Simulation summary

compound, space group, system, theory, remark, result
stannite Cu2CdGeTe4, -, "Cr atom occupying a Cu lattice site, 1 out of 8", DFT (r2SCAN), "doubtful: the moment doesn't fit the electron count, so bands are partly filled on this k-mesh", net spin moment of the cell 4.793 μB; largest spin moment on one atom 3.997 μB
UV2O6, "P-31m, no. 162", "Nb atom occupying a vanadium lattice site, with 25% niobium", LDA+U, -, net spin moment of the cell 8 μB; largest spin moment on one atom 1.302 μB
RhFeNi2O6, "R3, no. 146", "Pb atom occupying a Rh lattice site, 1 out of 4", r2SCAN+rVV10, -, net spin moment of the cell 29 μB; largest spin moment on one atom 3.891 μB
Mg2Cd3ZnS6, "P3m1, no. 156", "Cu atom occupying a Cd lattice site (site 1 of 3), 1 out of 12", DFT (r2SCAN), "doubtful: the moment doesn't fit the electron count, so bands are partly filled on this k-mesh", net spin moment of the cell 0.782 μB; largest spin moment on one atom 0.358 μB
ordered GaSe0.5S0.5, "Pmn21, no. 31", "As atom occupying a Se lattice site (site 1 of 2), 1 out of 8", r2SCAN+D3(BJ), doubtful, net spin moment of the cell 0.222 μB; largest spin moment on one atom 0.045 μB
ordered K1.5Na0.5ZnSn, "Pm, no. 6", "neutral H in an interstitial position, 32-atom supercell", MS-B86bl, doubtful, net spin moment of the cell 0.249 μB; largest spin moment on one atom 0.011 μB
wurtzite-derived Mg2PN3, -, "Re atom occupying a Mg lattice site, 1 out of 16", DFT (r2SCAN), -, net spin moment of the cell 3 μB
SrWO4, C2/c, "Re substituting for W, 1 in 4", DFT (r2SCAN), -, net spin moment of the cell 1 μB; largest spin moment on one atom 0.412 μB
tetragonal barium tungstate, -, "Ni atom occupying a W lattice site, 1 out of 8", DFT (r2SCAN), -, net spin moment of the cell 4 μB; largest spin moment on one atom 1.530 μB
zinc-blende gallium nitride, "F-43m, no. 216", "neutral interstitial N, 32-atom supercell", PBEsol+D3(BJ), -, net spin moment of the cell 1.049 μB; largest spin moment on one atom 0.399 μB
Li3TaSSe3, "R3m, no. 160", "As atom occupying a Se lattice site, 1 out of 12", DFT-PBEsol, -, net spin moment of the cell 1 μB; largest spin moment on one atom 0.333 μB
ordered Cd0.5Hg0.5S, "R-3m, no. 166", "Au atom occupying a Hg lattice site, 1 out of 7", DFT-PBEsol, doubtful, net spin moment of the cell 0.228 μB; largest spin moment on one atom 0.026 μB
LiNbO3-type ZnSnO3, R3c, "Au substituting for Sn, 1 in 8", hybrid DFT (HSE06), -, net spin moment of the cell 1 μB; largest spin moment on one atom 0.507 μB
Ba2CaSnSe4, "P2/m, no. 10", "Bi atom occupying a Sn lattice site, 1 out of 4", TASK, -, net spin moment of the cell 1 μB; largest spin moment on one atom 0.278 μB
SiBiTe3, -, "neutral Si on the Bi site in a sheet, 30-atom supercell", optB86b-vdW, doubtful, net spin moment of the cell 0.498 μB; largest spin moment on one atom 0.071 μB
ordered Cs0.5Rb0.5LaO2, "P-6m2, no. 187", "neutral Cs vacancy, 32-atom supercell", DFT (LDA), -, net spin moment of the cell 0.981 μB; largest spin moment on one atom 0.083 μB